Task: estimate the r²SCAN, intrinsic part, bands filled at 300 K result for GePd4Rh4 in I4/mmm, #139.
Answer: spin-Hall conductivity (SHC) at the r²SCAN level 1279 ħ/e S/cm and collinear spin Hall conductivity from r2SCAN with spins parallel to the spin current 311 ħ/e S/cm

Task: estimate the r²SCAN, intrinsic part, bands filled at 300 K result for PaTe5 in Cmcm.
Answer: spin-Hall conductivity (SHC) at the r²SCAN level -248 ħ/e S/cm and collinear spin Hall conductivity from r2SCAN with spins parallel to the spin current 308 ħ/e S/cm